Simulation summary

1. CaIr2In9 in P6/mmm, hexagonal: PBEsol density of electronic states g(E) within roughly 0.4 eV on either side of the Fermi level 0.318 states/eV per atom
2. TaW4MoN6 in P-6m2: PBEsol+DMFT maximum long-time d-shell magnetic moment in the paramagnetic phase 0.112 μB, instantaneous d-shell moment (maximum over sites) 1.732 μB, mass enhancement m*/m 1.034